PBE predicts that HfWNb2Si4 (Pm) has a mean distance from the Nb site to its 7 nearest neighbours of 2.668 Å.